DFT results

Formula, Symmetry, Method, Remark, net magnetic moment μ [μ_B/atom]
rhombohedral O14SnTi3Y4, "R-3m, #166", HSE06, -, 0.00
AgZn2AlS4, I-42m, HSE06, -, 0.00
monoclinic BaTi6O13 (barium hexatitanate), "C2/m, #12", r2SCANh, -, 0.00
tetragonal ordered BeTe0.5S0.5, "I-42d, #122", HSE06+D3, -, 0.00
monoclinic In5Te6, "C2/m, #12", r2SCAN+rVV10, -, 0.00
monoclinic Mo2O9Zn3, "P2_1/m, #11", r2SCANh, -, 0.00
Ac4Ir2I, R-3m, r2SCAN+D4, -, 0.00
magnesite (magnesium carbonate), "R-3c, #167", r2SCAN+rVV10, -, 0.00
orthorhombic AlAsSZn, "Pmn2_1, #31", r2SCANh, -, 0.00
monoclinic LuMoO4, "P2/c, #13", r2SCAN0, -, 0.00
monoclinic Cl6K3Tb, "P2_1/c, #14", r2SCAN, 4f moments left out, 0.00
tetragonal NbO5V, "P4/n, #85", r2SCAN+U+rVV10, -, 0.00
orthorhombic InSbSi, "Imm2, #44", r2SCAN+rVV10, -, 0.00
Sr2ZnAl, R3m, r2SCAN+rVV10, the magnetic order is undecided, 0.04
Sr2LaAgF8, I4/mmm, r2SCAN, -, 0.00
cubic LiTl, "Fd-3m, #227", r2SCAN, -, 0.00
rhombohedral BaCu2Ge, "R-3m, #166", r2SCAN, -, 0.00
orthorhombic CdCsNdTe3, "Cmcm, #63", r2SCAN, 4f moments left out, 0.00
Fe4Pd5, I4/mmm, r2SCAN, -, 1.60
LaZrO2N, Pnma, r2SCAN, -, 0.00
tetragonal AlPrSi, "I4_1md, #109", rev-vdW-DF2, 4f moments left out, 0.00
tetragonal BeMgTe2, "I-42d, #122", r2SCANh, -, 0.00
monoclinic CaCrO8P2, "C2/m, #12", r2SCAN+U, the magnetic order is undecided, 0.17
Tb2Ti2O5S2, I4/mmm, HSE06, 4f moments left out, 0.00
rhombohedral Ga2N3Ti5, "R-3m, #166", r2SCAN, -, 0.00
monoclinic Al2BeN4Si, "Pc, #7", r2SCAN, -, 0.00
hexagonal Al2Ba2Br, "P6_3/mmc, #194", r2SCAN+rVV10, -, 0.00
monoclinic Ga3PdSm2, "Cm, #8", r2SCAN, 4f moments left out, 0.00
Tb3CuO6, P-1, r2SCAN+U, 4f moments left out, 0.00
tetragonal CoGa5Nd, "P4/mmm, #123", r2SCAN, 4f moments left out, 0.00
cubic ordered In0.25Al0.75P, "P-43m, #215", r2SCAN+rVV10, -, 0.00
rhombohedral GeI2Lu2, "R-3m, #166", r2SCAN, -, 0.00